{"compound": "Hf2VC2", "space_group": "R-3m", "method": "HSE06 hybrid DFT", "V/N [Å³/atom]": 13.2}